According to PBEsol+DMFT, Co2Au2TeO6 (No. 12) has a largest local d moment surviving at long times in the paramagnet of 2.873 Bohr magnetons and a maximum equal-time d-shell moment of 2.899 Bohr magnetons.
According to PBEsol+DMFT, Co2RhFe (No. 123) has a largest local d moment surviving at long times in the paramagnet of 2.290 Bohr magnetons and a maximum equal-time d-shell moment of 2.651 Bohr magnetons.
According to PBEsol+DMFT, Mo3S3Se2Te (No. 156) has a largest local d moment surviving at long times in the paramagnet of 0.015 Bohr magnetons and a maximum equal-time d-shell moment of 1.759 Bohr magnetons.
According to PBEsol+DMFT, Sn3Co2Y3 (No. 12) has a largest local d moment surviving at long times in the paramagnet of 0.156 Bohr magnetons, a maximum equal-time d-shell moment of 1.389 Bohr magnetons and a quasiparticle mass enhancement factor m*/mb of 1.183.